Simulation summary

Formula  Symmetry  Case  Theory  Remark  Result
amorphous InGaZnO4 (cooled at 3 K/ps)  -  O atom (neighbours Ga at 1.83 Å (which has 4 O), Ga at 1.85 Å (4 O), Zn at 1.97 Å (4 O)), defect-free, quenched sample 3  r²SCAN ΔSCF  not checked against measurements; a learned potential made the glass  O 1s XPS binding energy shift vs. the mean over O atoms in the defect-free film 0.59 eV
reaction Al(dmap)I* → Al(dmap)* + I* on Al-terminated θ-CuAl2(001)  -  dmap: 1-dimethylamino-2-propoxide  rev-vdW-DF2  -  dTS(Al-I), breaking bond 3.93 angstrom; imaginary frequency of the transition state (magnitude, rigid slab) 21 cm-1; net Bader charge on the adsorbate in the activated complex -0.61 e; zero-point vibrational energy correction to the forward reaction barrier -0.01 eV
3C-silicon carbide  -  B-B pair (B_{C}–B_{C}), global-minimum configuration found for each charge state  DFT-HSE06  not checked against measurements  ΔEf (q = -1, EF = E_VBM) at a hydrostatic volume change ΔV/V0 = -1.5% 213 meV; ΔEf (q = -1, EF = E_VBM) at a hydrostatic volume change ΔV/V0 = +1.5% -212 meV; strain-induced change in formation energy of the defect in charge state -1 with the Fermi level at the valence band maximum, most favourable orientation, (001) biaxial strain of -2% 136 meV; strain-induced change in formation energy of the defect in charge state -1 with the Fermi level at the valence band maximum, most favourable orientation, (001) biaxial strain of +2% -603 meV; E_form(ε = -1%) − E_form(ε = 0), uniaxial σ ∥ [110], q = -1, EF = EV, lowest-energy orientation -69 meV; E_form(ε = +1%) − E_form(ε = 0), uniaxial σ ∥ [110], q = -1, EF = EV, lowest-energy orientation -162 meV
beta-Si3N4  P63/m  interstitial Si, charge +3, Cs symmetry, local vibrational mode: the 2nd highest of 2 found about its light atoms, mostly of atoms other than the defect's Si, in a phonon gap  PBEsol at r²SCAN's lattice  its lab check passed, but had no case like this; further local modes may be missing; may lie within the host's longitudinal optical band  harmonic vibrational wavenumber 751 cm-1
Si0.5Ge0.5(100)-(2×1), with one F on each dimer atom  -  etch step F(g) → F (on the site's own Ge), with none of the surface's bonds parted (the first reaction of F• near the Ge-Ge back bond of (*Ge)2GeF2; once the site has reacted with 1 F2), 1.22 nm² cell  RPBE//r²SCAN+rVV10  r2SCAN+rVV10 missed its lab check on barriers; a barrierless path may exist; another bond may react more easily; its electronic state is in doubt; one random arrangement of the alloy; semilocal DFT tends to lower or remove radicals' barriers; the etchant has already bound at the start; the saddle may be that of another motion  activation barrier relative to the initial state 0.56 eV; energy of the transition state relative to the isolated reactants -2.76 eV
H-transfer step from adsorbed CCHO to the Ru(10-11) surface, CCHO* → CCO* + H*  -  -  rev-vdW-DF2  this method missed its lab check  activation energy from the adsorbed reactant 0.63 eV
8-formula-unit perovskite CaTiO3 cell containing 1 Ca in place of Ti and 1 vacant O site  -  lowest-energy configuration found, zero stress, space group P1, pseudocubic axes with a ≤ b ≤ c  r²SCAN+rVV10  not checked against measurements; includes local shifts around the defects  polar displacement parallel to a averaged over titanium sites 0.008 angstrom; b component of the average Ti polar displacement 0.067 angstrom; polar displacement parallel to c averaged over titanium sites 0.028 angstrom
SiCl3CH3 adsorbed on Ir(111)  -  -  rev-vdW-DF2  this method missed its lab check  binding energy to the surface (negative if bound) -0.51 eV; energy of formation from CH4(g), SiH4(g), HCl(g) and H2(g) -2.89 eV
cubic tin monophosphide  -  (111) single crystal, transport along [10-1], fully diffuse surface scattering (p = 0)  r²SCAN + a Boltzmann size-effect model  not checked against measurements; its bulk resistivity comes from a calculation that missed its lab check  ρ_film (5 nm, 295 K) 21.1 μΩ cm; ρ_film (10 nm, 295 K) 15.0 μΩ cm; ρ_film (20 nm, 295 K) 11.8 μΩ cm
bare Ta(110)  -  reaction MoOCl4 → MoOCl3* + Cl*, 1.23 nm² cell, gas at 10 Pa  transition-state theory on r²SCAN+rVV10  this method missed its lab check on sticking probabilities; a lower, reacted state exists; an upper limit; no saddle was found; other bonds change too  log10(net TOF / s⁻¹) at 150 °C, without competing reactions 4.2; log10(net TOF / s⁻¹) at 250 °C, without competing reactions 4.2; log10(net TOF / s⁻¹) at 350 °C, without competing reactions 4.1; log10(net TOF / s⁻¹) at 450 °C, without competing reactions 4.1
InAs (space group F-43m) doped with Se to 1.1×10²¹ cm⁻³ (6.25% substitution of As)  -  periodically repeated neutral impurity, at the pure host's r2SCAN+rVV10 lattice constants, SOC not included  HSE06 on r²SCAN geometries  not checked against measurements  Fermi level relative to the conduction band minimum in the rigid-band model of the undoped host with the same number of electrons 1.501 eV; density of states at EF with the host bands unperturbed and EF shifted to give the same electron concentration 5e+21 per eV per cm³
reaction Hf(N(CH3)2)2(NH)* → Hf(N(CH3)2)2* + NH* on Hf/N-terminated HfN(100)  -  -  harmonic transition-state theory on RPBE//rev-vdW-DF2  the program warned about an electronic state  log10 k_fwd (s⁻¹) at 200 °C -8.0; log10 k_fwd (s⁻¹) at 300 °C -4.3; log10 k_fwd (s⁻¹) at 400 °C -1.7; log10(k_rev/s⁻¹) at 300 °C, per site at unit coverages 5.9
electron-impact dissociative attachment of SiFClBrI gas forming SiFBrI and Cl⁻  -  -  ωB97M-V//ωB97X-D3(BJ)  not checked against measurements  thermochemical threshold Eth(0 K) 1.08 eV
the gas-phase reaction ZrI → Zr + I  -  -  ωB97M-V//PBE0-D3(BJ)  not checked against measurements; spin-orbit coupling is treated only roughly; a ground state's spin is unsure  bond strength as the dissociation enthalpy at T = 298 K 301.7 kJ mol⁻¹; ΔGr at 298 K and 1 bar 275 kJ mol⁻¹; ΔGr at 500 K and 1 bar 257 kJ mol⁻¹; ΔGr at 700 K and 1 bar 238 kJ mol⁻¹
clean, distorted cubic TaN(100) surface  -  O atom (bonded to Mo, and to Ta of the surface; one of 2 alike) of intact adsorbed MoO2Cl2, θ = 0.65 nm⁻²  r²SCAN ΔSCF on r²SCAN+rVV10 geometries  not checked against measurements; the thin slab distorts; the surface is metastable, as it has a lower form; the slab is probably too thin, so it may be 0.4 eV off  O 1s binding energy shift relative to O bonded to Mo in gas-phase MoO2Cl2 (work function of the adsorbate-free surface added) -5.00 eV; initial-state contribution to the O 1s core-level shift relative to O bonded to Mo in gas-phase MoO2Cl2, with the work function of the adsorbate-free surface added -2.32 eV; final-state contribution to the O 1s core-level shift relative to O bonded to Mo in gas-phase MoO2Cl2, with the work function of the adsorbate-free surface added -2.68 eV
α-cristobalite SiO2(101) slab with single (Q3) silanols at a coverage of 4.9 nm⁻²  -  Si atom (in C2H7O2Si; bonded to O and 2 C, and to O of the surface) of the adsorbed product of the step O-SiMe2(NMe2)* + H2O2 → O-SiMe2(OOH)* + HNMe2 (earlier: SiMe2(NMe2)2 binds at O-H and loses NMe2 as HNMe2), θ = 0.61 nm⁻²  r²SCAN on r²SCAN+rVV10 geometries  the product may have lower forms  Si Bader charge (ground state) 2.99 e; Bader charge of Si with the core hole (hole charge included) 2.56 e; increase in the adsorbate's Bader electron population with the core hole (an overestimate of the charge transfer) 0.20
gallium nitride (GaN)  -  B-B pair (B_{Ga}–B_{Ga}), charge +1, spin 1/2, about C1 symmetry, nucleus: N with 1 B at 1.60 Å and 2 Ga at 2.00 to 2.01 Å, with the most spin  DFT-HSE06  -  a_iso(¹⁴N) 33.6 MHz; ¹⁴N dipolar HFCC A_dip (A∥ = A_iso + 2A_dip) 38.6 MHz; ¹⁴N NQCC 4.01 MHz; EFG asymmetry parameter η 0.31; spin density integrated over the atom's Voronoi cell 0.831 electrons; site-projected net spin of s character (PAW sphere) 0.022 electrons
pair of neutral Rh and In atoms in vacuum  -  lowest-energy state found, zero impact parameter, as a function of c.m. collision energy  scalar-relativistic Hartree-Fock  not checked against measurements  closest-approach distance at 3000 eV 0.509 angstrom
polar orthorhombic HfO2 whose cation sites are 12.5% La and 6.25% Ti, with 3.12% of the O sites vacant to compensate  -  stress-free, one Hf26La4Ti2O62 SQS, monodomain, 1 = long axis, 3 = polarization direction with fluorite as the nonpolar reference  DFT (LDA)  not checked against measurements; the polar phase is strongly distorted  elastic tensor component C11 283 GPa; elastic tensor component C22 355 GPa; elastic tensor component C33 361 GPa; elastic tensor component C23 147 GPa; elastic tensor component C13 101 GPa; elastic tensor component C12 148 GPa
oxygen vacancy in amorphous In–Ga–O (In:Ga = 2:1)  -  180-atom model no. 2  HSE06 (relaxed in HSE06)  a learned potential made the glass; not checked against measurements; the highest saddle's energy is only estimated  percolation barrier for migration, referenced to the deepest site, charge +2 1.31 eV
polar tetragonal (P4mm) PbTiO3(001) slab between the (001) faces of two short-circuited iridium electrodes  -  17 cation planes thick, ending in TiO2, fcc Ir strained to fit the film, abrupt single-domain model  PBEsol on r²SCAN+rVV10 geometries  not checked against measurements; carriers spilled into the film in r2SCAN+rVV10, so barriers and fields reflect a pinned band edge, not the interface  electric field in the film perpendicular to the interfaces (positive in the polarisation direction) -2.2 MV/cm
am-HfO2 with 6.7 F per nm² of surface  -  reaction HfI* + F* + HI(g) → HfI2* + HF(g) at a top Hf atom (originally bonded to 5 F and 1 O), lateral cell area of 1.19 nm²  ωB97M-V//r²SCAN+rVV10  not checked against measurements; a state may be metastable; one patch of a glass that a learned potential made; the surface is metastable, as it has a lower form  ligand uptake energy (negative = exothermic) 0.40 eV
the reaction Ti(CH3CH(CH3)O)2* → Ti(CH3CH(CH3)O)(CH3C(CH3)O)* + H* on Al-terminated γ-TiAl(110)  -  -  optB88-vdW//rev-vdW-DF2  this method puts whole depositions too far uphill  ΔEr (each adsorbed species calculated separately) 0.30 eV
gas-phase dissociative electron attachment e⁻ + SnMe3 → SnMe2⁻ + CH3  -  -  B2GP-PLYP-D3(BJ)//ωB97X-D3(BJ)  not checked against measurements  thermochemical threshold Eth(0 K) 0.87 eV